DFT results

gas-phase reaction Mg(Me-amd)2 + H2O → Mg(OH)(Me-amd) + HMe-amd, Me-amd: N,N'-dimethylacetamidinato; r2SCAN-D4//PBE0-D3(BJ) (remark: not checked against measurements); reaction enthalpy at 298 K: 51.1 kJ/mol
regular Ge-Ge bond near the nitrided GeO2/Ge(001) interface, 1.1 Å into the Ge from interface 2, total charge 0, reaction: among the atoms of Ge-Ge + H2O, a step that breaks Ge-Ge and O-H and forms Ge-H and Ge-H; RPBE (remark: one path at one site in one model; a more direct path may be much lower; not checked against measurements); energy of the transition state relative to the neutral site alone and H2O in the gas: 2.76 eV
V_O defect in the interface region of a-Al2O3 on a-In3GaZn2O8, 1.3 Å into the amorphous In3GaZn2O8 from interface 1, total charge +2, reaction: H in the O vacancy + H on a nearby anion → the vacancy + H2; HISS (remark: one path at one site in one model; not checked against measurements); forward barrier: 1.30 eV; reverse barrier: 0.53 eV; reaction energy (final less initial state): 0.77 eV
bond scission of adsorbed HCOOH that gives CHOH* and O* on ruthenium (0001); RPBE//rev-vdW-DF2 (remark: not checked against measurements); reaction energy (each species adsorbed separately): -0.15 eV
gaseous ZrCl3(OSiMe3), name: trichloro(trimethylsiloxo)zirconium; ωB97M-V//ωB97X-D3(BJ); change in the cation's energy on relaxing from the neutral's geometry: -1.04 eV; change in the anion's energy on relaxing from the neutral's geometry: -0.80 eV
the reaction Al(C2H5)3* + RhF6* → Al(C2H5)3F* + RhF5* on Al/Rh-terminated RhAl(110); harmonic transition-state theory on r2SCAN+rVV10//rev-vdW-DF2 (remark: the same calculation in rev-vdW-DF2 missed its lab check on barriers; a bond is so stretched that an adsorbate may be little more than its pieces; the saddle is mainly another motion than the bond's breaking; further bonds break past the saddle); log10 of the backward rate constant in s⁻¹ (300 °C, per site at unit coverages): -23.5
α-quartz SiO2 in P3221, Mg migration by the interstitial mechanism, path: the lowest for long-range travel along one line, charge +2; HSE06 (remark: not checked against measurements); migration barrier: 0.07 eV; migration volume (positive if pressure raises the barrier): 3.8 Å³; slope of the migration barrier with tensile biaxial strain in the (001) plane: 2 meV/%; slope of the migration barrier with tensile strain under uniaxial stress along [100] (minimum over orientations): -14 meV/%; slope of the migration barrier with tensile strain under uniaxial stress along [100] (maximum over orientations): 12 meV/%
bond scission of adsorbed CH3CHOH that gives CH2CHOH* and H* on rhodium (111); harmonic transition-state theory on r2SCAN+rVV10//rev-vdW-DF2 (remark: the same calculation in rev-vdW-DF2 missed its lab check on barriers; the slab's lower magnetic state isn't used); log10 of the forward rate constant in s⁻¹ (200 °C): 8.7; log10 of the forward rate constant in s⁻¹ (300 °C): 9.4; log10 of the forward rate constant in s⁻¹ (400 °C): 9.9; log10 of the backward rate constant in s⁻¹ (300 °C, per site at unit coverages): 6.4
sapphire (aluminum(III) oxide), Vac(O)–Ga(Al), in the q = +2 charge state; r2SCAN; Bader charge of O (mean over 2 atoms 3.2 Å from the defect's centre): -1.68 e; Bader charge of Al (one atom 3.4 Å from the defect's centre): 2.52 e; Bader charge of O (mean over 2 atoms 3.6 Å from the defect's centre): -1.68 e; Bader charge of O (one atom 3.7 Å from the defect's centre): -1.68 e
reaction [CH3][N]1[Si]2[N]([CH3])[C]12[CH3]* → cyclo[C(CH3)N(CH3)SiN(CH3)]* on Ir(111); harmonic transition-state theory on optB88-vdW//rev-vdW-DF2 (remark: the same calculation in rev-vdW-DF2 missed its lab check on barriers; an earlier saddle may be higher; further bonds break past the saddle); log10 of the forward rate constant in s⁻¹ (200 °C): -2.0; log10 of the forward rate constant in s⁻¹ (300 °C): -0.1; log10 of the forward rate constant in s⁻¹ (400 °C): 1.2; log10 of the backward rate constant in s⁻¹ (300 °C): 8.0
O2_S in free-standing monolayer 1T-HfS2; HSE06 (remark: the carrier is lower when delocalised; the same atoms are lower as another defect; one charge is never the lowest in HSE06 (negative U); a charge is only barely stable; such values missed their lab check); transition level above valence band (+2/+1): 0.28 eV; transition level below conduction band (+2/+1): 1.90 eV; transition level relative to the vacuum level (+2/+1): -6.77 eV
gas-phase reaction Hf(N(CH3)2)4 + SiH3NHSiH3 → Hf(N(SiH3)2)(N(CH3)2)3 + HN(CH3)2, second reactant: a molecular model of an imide bridge; surface modeled: silicon nitride; transition-state theory with Eckart tunneling on ωB97M-V//ωB97X-D3(BJ) (remark: not checked against measurements; overstated, as the saddle lies below the reactants); log10 of the reaction probability per collision (100 °C, high-pressure limit): -6.4; log10 of the reaction probability per collision (200 °C, high-pressure limit): -6.5; log10 of the reaction probability per collision (300 °C, high-pressure limit): -6.5; log10 of the reaction probability per collision (400 °C, high-pressure limit): -6.5
a-InGaZnO4 cooled at a rate of 270 × 10¹² K/s, O vacancy (charge +1; the missing O was bonded to 2 In and 1 Ga; nearest metals In at 2.0 Å, In at 2.1 Å, Ga at 2.3 Å, Ga at 3.5 Å and In at 3.8 Å); r2SCAN (remark: not checked against measurements; a learned potential made the glass; this form is never the stable one in HSE06); standard deviation of the whole ESR pattern from In, Ga and H hyperfine splittings: 448.5 mT; standard deviation of the whole ESR pattern from In, Ga and H hyperfine splittings (without the nucleus that adds most): 32.9 mT; participation ratio of the spin (as a share of a cell of about 170 atoms): 0.035
B19 MoIr in Pmma, (010) single crystal, in-plane transport perpendicular to [100], fully diffuse surface scattering (p = 0); r2SCAN + a Boltzmann size-effect model (remark: not checked against measurements; its bulk resistivity comes from a calculation that missed its lab check; the phonons aren't converged); thin-film resistivity at 295 K (5 nm thick): 19.5 μΩ cm; thin-film resistivity at 295 K (10 nm thick): 15.3 μΩ cm; thin-film resistivity at 295 K (20 nm thick): 13.2 μΩ cm
hydroxylated monoclinic HfO2(-111), with 2.3 terminal OH and 2.3 bridging OH per nm², reaction O-Hf(NEt2)3* + H2O → O-Hf(NEt2)2(OH)* + HNEt2 (co-reactant's ligand exchange; following O-H* + Hf(NEt2)4 → O-Hf(NEt2)3* + HNEt2; the grafted Hf is bonded to two O of the surface), 1.31 nm² cell; r2SCAN+rVV10 (remark: this method missed its lab check on barriers; a higher saddle may lie on the way; the barrier may be largely the molecule's release from another site); activation barrier (from the adsorbed state): 1.69 eV; transition-state energy (relative to the separated reactants): 0.37 eV; reverse barrier (from the adsorbed products): 0.78 eV
polar orthorhombic (Pca21) ZrO2 with Gd on 6.25% of the cation sites and compensating vacancies on 1.56% of the O sites, (001) film at -1% biaxial strain, one quasi-random Zr30Gd2O63 cell, uniform polarization reversal with the polar and spacer layers swapping roles; HSE06 on r2SCAN+rVV10 geometries (remark: 4f levels left out); calculated band gap (at the transition state): 5.42 eV